a-InGaZnO$_4$ obtained at a quenching rate of 270 K ps⁻¹, nearest metal to an H on metal at an O vacancy holding one H (charge +1) by HSE06 ΔSCF on r2SCAN geometries (remark: not checked against measurements; a learned potential made the glass; some sites include a lasting rearrangement of the glass) -> 1σ spread of the Ga 2p core-level binding-energy shift over 14 sites where that atom is Ga 0.42 eV, 1σ spread of the Zn 2p core-level binding-energy shift over 8 sites where that atom is Zn 0.38 eV
beta-MoGe2 (space group I4/mmm), r2SCAN structure by r2SCAN + SOC + Boltzmann transport with a constant relaxation time (remark: the same calculation in r2SCAN missed its lab check on Hall coefficients for a constant mean free path; the mean Hall coefficient's sign depends on the scattering that is assumed) -> weak-field ordinary Hall coefficient at 295 K with the magnetic field along the a axis -7.38 ×10⁻¹⁰ m³/C, low-field ordinary Hall coeff. (295 K, B ∥ c, n-type negative) 56.8 ×10⁻¹⁰ m³/C, direction-averaged ordinary low-field Hall coefficient R$_H$ at 295 K (negative for electrons) 14.0 ×10⁻¹⁰ m³/C
reaction Ta((CH3)3CN)(N(CH3)2)3(NH3)* → Ta((CH3)3CN)(N(CH3)2)3* + NH3* on N-terminated ε-TaN(10-11) by optB88-vdW//rev-vdW-DF2 (remark: the same calculation in rev-vdW-DF2 missed its lab check) -> energy barrier for the surface reaction from the adsorbed initial state 0.31 eV
CrB-type ScSi (space group Cmcm) by LAK (remark: not checked against measurements) -> a-axis ρ₀λ figure of merit in the constant-mean-free-path approximation 39.5 ×10⁻¹⁶ Ω m², resistivity–mean free path product for transport along b, constant-λ approximation 29.4 ×10⁻¹⁶ Ω m², (ρ₀λ)_c, constant mean free path 7.03 ×10⁻¹⁶ Ω m², directionally averaged resistivity–mean free path product, constant-λ approximation 14.9 ×10⁻¹⁶ Ω m²
Mg-substituted polar orthorhombic Hf$_{0.5}$Zr$_{0.5}$O$_2$ with Mg on 3.12% of cation sites and 1.56% of the O sites vacant to compensate it, (111) thin film under -1% epitaxial strain, equal biaxial, one Zr$_{16}$Hf$_{15}$MgO$_{63}$ SQS supercell, single-domain, Cartesian 1 along the longest lattice vector of the polar cell, 3 along +P with fluorite as the zero of polarization by DFT-PBEsol (remark: not checked against measurements) -> 33 component of the piezoelectric stress tensor e -1.45 C/m2, 31 component of the piezoelectric stress tensor e -1.18 C/m2, 32 component of the piezoelectric stress tensor e -1.52 C/m2, 15 component of the piezoelectric stress tensor e -0.19 C/m2, 24 component of the piezoelectric stress tensor e 0.72 C/m2
Ag (space group Fm-3m, cubic), freestanding 1.16-nm-thick (110)-oriented thin film, [1-10] transport, 8 ML slab, 300 K by PBEsol + non-self-consistent spin-orbit coupling on rescaled r2SCAN geometries (remark: not checked against measurements) -> ballistic conductance per width G/W at -0.2 eV relative to the Fermi level 13.6 G₀/nm, ballistic conductance per width G/W at -0.1 eV relative to the Fermi level 14.2 G₀/nm, ballistic conductance per width G/W at +0.1 eV relative to the Fermi level 14.3 G₀/nm, ballistic conductance per width G/W at +0.2 eV relative to the Fermi level 14.0 G₀/nm
a-InGaZnO (In:Ga:Zn = 2:2:1), In atom (bonded to 6 O at 2.07 to 2.44 Å), defect-free quenched configuration #2 by r2SCAN with semicore states (remark: such values missed their lab check, which had only other elements; a learned potential made the glass) -> QCC C_Q for In-115 236 MHz
amorphous HfO$_2$ surface bearing 6.7 OH groups per nm², reaction O-H* + TiCl4 → O-TiCl3* + HCl, cell footprint 1.19 nm² by rev-vdW-DF2//r2SCAN+rVV10 (remark: r2SCAN+rVV10 missed its lab check on barriers; includes a surface proton's move; one patch of a glass that a learned potential made; the adsorbed molecule has a nearly broken bond) -> activation barrier from the adsorbed state 0.75 eV
otherwise H-covered Si(001)-2×1, with one Ga atom in the nearest like top site that isn't bonded to the site, reaction SiH2Cl2(g) → SiH2Cl* + Cl* (dissociative adsorption) at the two atoms of one dimer (bare Si and bare Si), no H on Ga, 2.36 nm² cell by transition-state theory on RPBE//r2SCAN+rVV10 (remark: r2SCAN+rVV10 missed its lab check on barriers) -> common logarithm of the barrier-crossing frequency per free site, in s⁻¹, from the gas at 1 Torr and 400 °C -0.9, common logarithm of the barrier-crossing frequency per free site, in s⁻¹, from the gas at 1 Torr and 600 °C -0.4, common logarithm of the barrier-crossing frequency per free site, in s⁻¹, from the gas at 1 Torr and 800 °C 0.0, common logarithm of the barrier-crossing frequency per free site, in s⁻¹, from the gas at 1 Torr and 1000 °C 0.3
gaseous GaHI, name: hydridoiodogallium by ωB97M-V//ωB97X-D3(BJ) (remark: not checked against measurements) -> vertical ionization energy 8.15 eV, adiabatic ionization potential 7.18 eV, electron affinity (adiabatic) 2.23 eV
amorphous Si$_{36}$N$_{22}$C$_{28}$H$_{54}$ (SiCN:H, [H] = 39 at.%), reaction Si-C + H2O → Si-OH + H-C of one molecule with one Si-C bond, at one 1.89 Å bond picked for a low product, with the attacked Si bonded to 1 H, 1 N and 2 C, and the leaving C to 1 H and 3 Si at angles of 90°, 110° and 146° to the bond, at the transition state by r2SCAN+rVV10 (remark: the glass is a bond-switching model) -> net Bader charge of the silicon atom under attack 2.85 e, Bader charge on the leaving C atom -1.92 e, Bader charge of the molecule-derived O -1.33 e, Bader charge on the transferred H atom 0.41 e
silicon-rich hydrogenated amorphous silicon nitride (SiN:H) with 13% H (modelled as Si52N56H16), reaction Si-N + NH3 → Si-NH2 + H-N of one molecule with one Si-N bond, at one 1.83 Å bond picked for a low product, with the attacked Si bonded to 3 N and 1 Si, and the leaving N to 3 Si at angles of 114° and 125° to the bond by PBE0-D3(BJ) on r2SCAN+rVV10 geometries (remark: the same calculation in r2SCAN+rVV10 missed its lab check on reaction energies; the glass is a bond-switching model) -> energy of the product minus that of the free molecule plus the empty glass -1.00 eV
a-InGaZnO (In:Ga:Zn = 1:2:1), O atom (neighbours Ga at 1.83 Å (which has 4 O), Ga at 1.85 Å (4 O), Zn at 1.99 Å (4 O); 3.11 Å from the defect) at an O vacancy (charge +2; the missing O was bonded to 3 Ga; nearest metals Ga at 2.5 Å, Ga at 2.6 Å, Ga at 2.8 Å, Zn at 3.5 Å and Ga at 3.6 Å), 1 eV line broadening, absolute energy scale set by the measured peak of ZnO by LAK with a full core hole on r2SCAN geometries (remark: such values missed their lab check; a learned potential made the glass; includes a lasting rearrangement of the glass) -> photon energy at which the O K-edge absorption cross section first reaches 0.25 Mb 532.29 eV, intensity-weighted mean energy of the O K-edge absorption (528–548 eV) 538.54 eV, energy position of peak 1 of 4 in the O K-edge X-ray absorption near-edge structure 533.6 eV, photon energy of O K-edge absorption peak 2 of 4 537.2 eV, O K-edge absorption peak energy (3rd of 4 peaks) 540.8 eV, energy position of peak 4 of 4 in the O K-edge X-ray absorption near-edge structure 543.5 eV
pristine W(110), reaction Mo(MeCp)(CO)2(NO) → O* + C8H7MoNO2* (Mo(MeCp)(CO)2(NO) = dicarbonyl(methylcyclopentadienyl)(nitrosyl)molybdenum) at a full inhibitor layer of acetic acid (bound by AcOH → C2H3O2* + ½ H2; 7.4 per nm²), 1.48 nm² surface unit cell, gas-phase pressure of 10 Pa by transition-state theory on rev-vdW-DF2//r2SCAN+rVV10 (remark: not checked against measurements; from a constrained structure, not a true saddle; the inhibitors move aside, over an unknown barrier; with estimated vibrations) -> decadic logarithm of the rate coefficient in s⁻¹ for reaction out of the adsorbed state at 250 °C -31.9
a-InGaZnO (In:Ga:Zn = 1:4:1), Ga atom (bonded to 4 O at 1.82 to 1.95 Å), defect-free quenched configuration #1 by LAK on r2SCAN geometries (remark: such values missed their lab check; a learned potential made the glass) -> ⁷¹Ga NMR quadrupolar coupling parameter C_Q 14.3 MHz
missing O atom with 2 F atoms added, near the boundary of amorphous HfO$_2$ on amorphous InGa$_3$Zn$_2$O$_8$, z = 0.1 Å into amorphous HfO$_2$, with z = 0 at interface 2 by DFT-r2SCAN (remark: one site in one model; includes a wider rearrangement of the stack; not checked against measurements) -> E$_B$ (positive = exothermic binding) from 2 atomic F, same charge +1 on both sides of the reaction 8.97 eV